m-hafnia, strontium on the hafnium site adjacent to tantalum on the hafnium site, charge -2, spin 1/2, about C1 symmetry, nucleus: Ta with 7 O at 1.94 to 2.29 Å, part of the defect and with the most spin by PBEsol on HSE06 geometries => site spin magnetisation (Voronoi-cell integration) 0.534 electrons
α-cristobalite SiO2(101) with 4.9 single silanols per nm², etch step (*NH)SiF3 + HF(g) → *NH2 + SiF4(g) (HF breaking the last Si-N back bond), 1.63 nm² cell by HSE06-D3(BJ)//r2SCAN+rVV10 with a CCSD(T) cluster correction (remark: not checked against measurements; the reference surface relaxed to a lower form) => initial-state adsorption energy Ead (negative for binding) -0.55 eV, net energy change from isolated reactants to isolated products -0.38 eV, reaction energy from separated reactants to adsorbed products -0.68 eV, desorption energy of the gas-phase product 0.31 eV